First-principles data

Calculations on a neutral Si vacancy (6-fold site) in Sr10Si10O [C2/m] (42-atom cell) with HSEsol yield a density of states within about 0.4 eV of the Fermi energy of 0.233 states/eV per atom.
With r2SCAN, we obtain for a magnesium-for-lead substitution (MgPb) in Th5Pb3 [P63/mcm] (on 1 of 12 sublattice sites) a density of states within about 0.4 eV of the Fermi energy of 0.876 states/eV per atom.
Calculations on a silver-for-magnesium substitution (AgMg) in Ba2MgGa7 [P-4m2] (on 1 of 4 sublattice sites) with r2SCAN yield a density of states within about 0.4 eV of the Fermi energy of 0.292 states/eV per atom.
Calculations on a gold-for-ruthenium substitution (AuRu) in WRuNi2 [I-4m2] (on 1 of 8 sublattice sites) with HISS yield a density of states within about 0.4 eV of the Fermi energy of 0.438 states/eV per atom.
With PBEsol, we obtain for a neutral iron vacancy (VFe) (next to 3 Fe and 9 Ni) in Fe4PdNi7 [P-1] (24 atoms per supercell) a density of states within about 0.4 eV of the Fermi energy of 1.030 states/eV per atom, a spin polarisation near the Fermi level of -54.37 %, a net spin magnetisation per cell of 28.43 μ_B and a largest single-site spin moment (m_max) of 2.813 μ_B.
Calculations on MoAl4 [Cm] with r2SCAN yield a density of states within about 0.4 eV of the Fermi energy of 0.326 states/eV per atom.
Calculations on a neutral interstitial hydrogen atom (H_{i}) in Rb2CoNi2S4 [Fmmm] (36 atoms per supercell) with PBEsol yield a density of states within about 0.4 eV of the Fermi energy of 0.342 states/eV per atom, a spin polarisation near the Fermi level of -46.08 %, a net spin magnetisation per cell of 2.998 μ_B and a largest single-site spin moment (m_max) of 0.868 μ_B.
With r2SCAN, we obtain for an iron-for-iridium substitution (FeIr) (4-fold site) in Mg2Ir5AlB2 [P4/mbm] (on 1 of 20 sublattice sites) a density of states within about 0.4 eV of the Fermi energy of 0.265 states/eV per atom, a spin polarisation near the Fermi level of -3.41 %, a net spin magnetisation per cell of 1.894 μ_B and a largest single-site spin moment (m_max) of 2.295 μ_B.